Within r²SCAN+rVV10, In1 Pa1 Se4 Tl2 (space group P2/m, no. 10) is found to have a thallium 6s occupation number per atom of 1.9, a centroid of the occupied Tl 6s PDOS (E_F = 0) of -5.46 eV, a thallium 6p occupation number per atom of 0.9, an indium 5s occupation number per atom of 1.5, a centroid of the occupied In 5s PDOS (E_F = 0) of -3.95 eV and an indium 5p occupation number per atom of 1.3. Within r²SCAN+U, FeTiF6 (space group C2) is found to have an iron 3d occupation number per atom of 6.1, an occupied Fe 3d band centre relative to the VBM of -3.38 eV, a titanium 3d occupation number per atom of 1.7, an occupied Ti 3d band centre relative to the VBM of -6.36 eV, a fluorine 2p occupation number per atom of 5.6 and an occupied F 2p band centre relative to the VBM of -5.29 eV. Within r²SCAN, Ba1 Ga2 Ge2 Sr2 (space group Immm, no. 71) is found to have a germanium 4s occupation number per atom of 1.5, a centroid of the occupied Ge 4s PDOS (E_F = 0) of -8.15 eV, a germanium 4p occupation number per atom of 3.7 and a centroid of the occupied Ge 4p PDOS (E_F = 0) of -1.87 eV. As1 Ga1 I6 K2 (space group R3, no. 146) was studied in r²SCAN+rVV10, where its potassium 3p occupation number per atom equals 6.0, its occupied K 3p band centre relative to the VBM equals -14.74 eV, its gallium 4s occupation number per atom equals 1.8, its occupied Ga 4s band centre relative to the VBM equals -4.88 eV, its gallium 4p occupation number per atom equals 1.4 and its arsenic 4s occupation number per atom equals 2.0. As2 C2 Ti1 V3 (space group P3m1, no. 156) was studied in r²SCAN, where its titanium 3d occupation number per atom equals 2.9, its centroid of the occupied Ti 3d PDOS (E_F = 0) equals -3.00 eV, its vanadium 3d occupation number per atom equals 3.9, its centroid of the occupied V 3d PDOS (E_F = 0) equals -2.89 eV, its carbon 2p occupation number per atom equals 3.3 and its centroid of the occupied C 2p PDOS (E_F = 0) equals -4.31 eV. Within r²SCAN+U, double perovskite Ca2FeOsO6 (space group P21/c, no. 14) is found to have an iron 3d occupation number per atom of 5.7, an occupied Fe 3d band centre relative to the VBM of -6.66 eV, an osmium 5d occupation number per atom of 5.3, an occupied Os 5d band centre relative to the VBM of -4.77 eV, an oxygen 2p occupation number per atom of 5.1 and an occupied O 2p band centre relative to the VBM of -3.87 eV. In5 Ni2 Zr4 (space group P2/m, no. 10) was studied in r²SCAN, where its indium 5p occupation number per atom equals 2.2 and its centroid of the occupied In 5p PDOS (E_F = 0) equals -2.94 eV. Within r²SCAN, Al1 In1 Sc1 Zr1 (space group P4mm, no. 99) is found to have an indium 5p occupation number per atom of 2.3, a centroid of the occupied In 5p PDOS (E_F = 0) of -2.74 eV, an aluminum 3p occupation number per atom of 2.3 and a centroid of the occupied Al 3p PDOS (E_F = 0) of -2.52 eV. Ga3 N1 O3 (space group P-6, no. 174) was studied in r²SCAN, where its gallium 4s occupation number per atom equals 0.6, its occupied Ga 4s band centre relative to the VBM equals -7.03 eV, its gallium 4p occupation number per atom equals 0.8, its occupied Ga 4p band centre relative to the VBM equals -4.22 eV, its oxygen 2p occupation number per atom equals 4.9 and its occupied O 2p band centre relative to the VBM equals -4.00 eV. Ni1 Ta14 (space group P42/mnm, no. 136) was studied in r²SCAN, where its tantalum 5d occupation number per atom equals 4.0, its centroid of the occupied Ta 5d PDOS (E_F = 0) equals -1.94 eV, its nickel 3d occupation number per atom equals 8.7 and its centroid of the occupied Ni 3d PDOS (E_F = 0) equals -2.47 eV. Within r²SCAN, VW (space group Pm-3m) is found to have a vanadium 3d occupation number per atom of 3.9, a centroid of the occupied V 3d PDOS (E_F = 0) of -1.59 eV, a tungsten 5d occupation number per atom of 5.0 and a centroid of the occupied W 5d PDOS (E_F = 0) of -2.16 eV. Within r²SCAN, Cu2 O5 Sr3 (space group Immm, no. 71) is found to have a copper 3d occupation number per atom of 9.3, an occupied Cu 3d band centre relative to the VBM of -2.80 eV, an oxygen 2p occupation number per atom of 5.3 and an occupied O 2p band centre relative to the VBM of -2.54 eV. Fr2MgSn (space group Cmcm) was studied in r²SCAN, where its tin 5s occupation number per atom equals 1.8, its occupied Sn 5s band centre relative to the VBM equals -6.32 eV, its tin 5p occupation number per atom equals 4.0 and its occupied Sn 5p band centre relative to the VBM equals -0.75 eV. Cr2 Mn1 Ni3 O24 P6 (space group R3, no. 146) was studied in r²SCAN+U, where its phosphorus 3p occupation number per atom equals 1.0, its occupied P 3p band centre relative to the VBM equals -5.63 eV, its oxygen 2p occupation number per atom equals 5.0 and its occupied O 2p band centre relative to the VBM equals -3.51 eV. Within r²SCAN, Co1 La1 P2 Rh1 (space group I-4m2, no. 119) is found to have a rhodium 4d occupation number per atom of 8.3, a centroid of the occupied Rh 4d PDOS (E_F = 0) of -3.75 eV, a phosphorus 3p occupation number per atom of 3.6 and a centroid of the occupied P 3p PDOS (E_F = 0) of -4.47 eV. Within r²SCAN, O1 Se1 Zn2 (space group I-42d, no. 122) is found to have a zinc 3d occupation number per atom of 10, an occupied Zn 3d band centre relative to the VBM of -5.93 eV, an oxygen 2p occupation number per atom of 5.4, an occupied O 2p band centre relative to the VBM of -3.75 eV, a selenium 4p occupation number per atom of 5.2 and an occupied Se 4p band centre relative to the VBM of -2.18 eV.